Computed values

| formula | space group | functional | result |
|---|---|---|---|
| orthorhombic MgBi₂ | Cmcm | r²SCAN+rVV10 | mean Bader basin volume (Mg) 7.7 Å³; mean Bader basin volume (Bi) 40.0 Å³ |
| rhombohedral Rb₃Au₃As₂ | R3̄m | r²SCAN+rVV10 | mean Bader basin volume (Rb) 27.9 Å³; mean Bader basin volume (Au) 27.9 Å³; mean Bader basin volume (As) 33.1 Å³ |
| trigonal KZnCrCl₆ | P3̄1c | r²SCAN+U+rVV10 | mean Bader basin volume (K) 21.7 Å³; mean Bader basin volume (Zn) 10.2 Å³; mean Bader basin volume (Cr) 9.1 Å³; mean Bader basin volume (Cl) 30.1 Å³ |
| rhombohedral Cs₂TiPo₃O₁₂ | R3̄m | r2SCAN | mean Bader basin volume (Cs) 36.3 Å³; mean Bader basin volume (Ti) 6.8 Å³; mean Bader basin volume (Po) 11.9 Å³; mean Bader basin volume (O) 15.1 Å³ |